First-principles data

MgLuPd4In2 in R-3m (+1.5% uniaxial strain along [0001]) was studied in PET-MAD-S 1.6 (machine-learned potential), where its strain-induced change in total energy equals 1.707 meV per atom and its longitudinal stress in uniaxial tension (+) or compression (−) equals 2.062 GPa. AuCl3 in P21/c (+2% biaxial strain in the (001) plane) was studied in r2SCAN+D3(BJ), where its strain-induced change in total energy equals 0.644 meV per atom and its half-trace of the in-plane stress tensor (compression negative) equals 0.283 GPa.